First-principles data

Formula  Symmetry  System  Functional  Result
As5 B1 Ga2 In2  R3m  -  DFT (PBEsol)  V/N 23.0 Å³ per atom
Y2Ir4NiGa3  C222  Rh substituting for Ir (site 1 of 3), 1 in 12  PET-OMat-S (machine-learned potential)  substitution energy -0.30 eV
WMn2Ga  P4/mmm  (110) surface, 8.4 Å film  DFT (PBEsol)  DOS within ~0.2 eV of E$_{F}$ 0.796 states/eV per atom; spin polarization near the Fermi level -31.88 %; maximum local spin moment 1.836 μB
Fe2 Nb1 Ti3 (110)  P4/mmm  10.4 Å film  MGGAC  theoretical energy gap 0.00 eV
Al5As3Sb2  Cm  -  DFT (r2SCAN)  enthalpy of formation -0.45 eV atom⁻¹
Al3 Ga2 In1 Sb6  Cm  Ge incorporated on the Ga sublattice (Ge$_\text{Ga}$) (site 2 of 2), 1 in 6  hybrid DFT (HSE06)  theoretical widest DOS gap near the Fermi level E$_{F}$ 0.642 eV; theoretical E$_{gap}$ (HOMO-LUMO) 0.000 eV
Ge4 Mo1 Ru1 (010)  P2$_{1}$/m  7.0 Å film  rev-vdW-DF2  DOS within ~0.2 eV of E$_{F}$ 0.400 states/eV per atom
Al1 Co1 Ir1 Pt1  P4mm  -  PBEsol+DMFT  maximum dynamically screened moment of a d shell in the paramagnetic state 1.543 μB; largest instantaneous d-shell moment m$_{inst}$ 1.893 μB; quasiparticle mass enhancement 1/Z 3.240